Calculated properties

r²SCAN predicts that antimony incorporated on the silicon sublattice (next to 6 Ni and 2 Si) in Ni3 Pt1 Si4 (space group P2$_{1}$/m) (1 out of 16) has a lattice constant a of 5.270 Å, a lattice constant b of 3.440 Å, a lattice constant c of 11.52 Å, a mean distance from the doped site to its 8 nearest neighbours of 2.589 Å and a change in volume per atom of 2.650 %.

r²SCAN gives arsenic incorporated on the sulfur sublattice (site 1 of 2) in Ba1 Cu2 S4 Sn1 (space group P3$_{1}$21) (1 out of 12) a lattice constant a of 6.399 Å, a lattice constant c of 15.83 Å, a mean distance from the doped site to its 3 nearest neighbours of 2.425 Å and a change in volume per atom of 1.075 %.

r²SCAN gives palladium incorporated on the rhodium sublattice in La1 Rh1 Sn2 (space group R$\bar{3}$m) (1 out of 8) a lattice constant a of 4.500 Å, a lattice constant c of 16.88 Å, a mean distance from the doped site to its 6 nearest neighbours of 2.762 Å and a change in volume per atom of 0.374 %.

r²SCAN gives lanthanum incorporated on the yttrium sublattice in Au1 O1 Y1 (space group P4/nmm) (1 out of 8) a lattice constant a of 3.878 Å, a lattice constant c of 7.231 Å, a mean distance from the doped site to its 4 nearest neighbours of 2.370 Å and a change in volume per atom of 2.005 %.

r²SCAN predicts that Ag2 Cr2 S6 Sn1 (space group C2/m) has a lattice constant a of 6.200 Å, a lattice constant b of 10.80 Å, a lattice constant c of 7.646 Å, a density of 4.263 g/cm³, a mean distance to the nearest neighbour of 2.383 Å and a β of the conventional cell of 106.4 °.

r²SCAN gives lithium incorporated on the cadmium sublattice (site 1 of 5) in Cd5 S1 Te4 (space group Cm) (1 out of 15) a lattice constant a of 7.782 Å, a lattice constant b of 4.496 Å, a lattice constant c of 18.84 Å, a mean distance from the doped site to its 4 nearest neighbours of 2.639 Å and a change in volume per atom of -1.825 %.

GGA-PBEsol gives Ir1 Ni4 Zn5 (space group P4/mmm) a lattice constant a of 2.920 Å, a lattice constant c of 13.96 Å, a density of 10.51 g/cm³, a mean distance to the nearest neighbour of 2.481 Å and a shortest distance between two atoms of 2.463 Å.

HSE06+D3 gives F1 I2 K1 Sn1 (space group P2$_{1}$/m) a lattice constant a of 8.378 Å, a lattice constant b of 4.518 Å, a lattice constant c of 9.334 Å, a density of 4.332 g/cm³, a mean distance to the nearest neighbour of 2.654 Å and a β of the conventional cell of 110.9 °.